First-principles data

We ran HSE06 on r2SCAN geometries on an O atom (bonded to 2 In, 1 Ga and 1 Zn; 3.38 Å from the defect) at an O vacancy (charge 0; the missing O was bonded to 3 In; nearest metals In at 1.7 Å, In at 2.1 Å, In at 2.4 Å, Ga at 2.9 Å and Ga at 3.5 Å) in InGaZnO4 quenched into the amorphous state at 3 K ps⁻¹ (remark: such values missed their lab check; a learned potential made the glass) and found that its ¹⁷O C_Q is -1.93 MHz.